Task: estimate the EAM (force field) result for Ag3Cu2Au3 (space group P-4m2) (+1.5% (001) biaxial strain).
Answer: average volume per atom 15.8 Å³/atom

Task: estimate the DFT (r2SCAN) result for Hg3Se2Te (space group P3m1).
Answer: calculated density 7.797 g/cc, nearest-neighbor distance averaged over all atoms 2.700 Å, cell parameter a 4.467 Å, lattice parameter c 10.94 Å and average of the 4 shortest interatomic distances from the Hg site 2.737 Å

Task: estimate the DFT-PBE result for CsNaS (space group P4/nmm).
Answer: lowest optical-branch frequency at the BZ center (negative for an imaginary mode) 50.64 cm⁻¹, average electronic part of the relative permittivity 3.849, n∞ (orientational average) 1.962 and Δn (ne − no) -0.004

Q: What does SevenNet-0 (machine-learned potential) give for Bi3ZnMn2Sr2 (space group I4mm)?
A: The average volume per atom is 29.6 Å³/atom.

Q: What does DFT-PBEsol give for Sc2Au2O3Se3 (space group C2) (-1% uniaxial strain along [100])?
A: The longest Sc bond length in the first coordination shell is 1.942 Å and the average transverse strain is 0.532 %.

In the lab, MgO (Fm-3m) shows a shear modulus of 128 GPa (recommended reference value G0, fully dense) and a Young's modulus of 300 GPa (298 K).
Q: What does rigid-ion Morse (force field) give for wurtzite MgO?
A: The arithmetic mean of the Voigt and Reuss shear moduli is 28.03 GPa, the E_Hill is 77.79 GPa and the relative energy (rocksalt phase = 0) is 135.4 meV atom⁻¹.

Task: estimate the DFT-PBE result for Ge3Si3N8 (space group Pm) (+3% biaxial strain parallel to (100), zero out-of-plane strain).
Answer: average in-plane stress (σxx + σyy)/2 (tensile > 0) 12.82 GPa

Task: estimate the DFT (LDA) result for GaAlP2 (space group P-4m2).
Answer: Debye temperature from elastic constants 475.0 K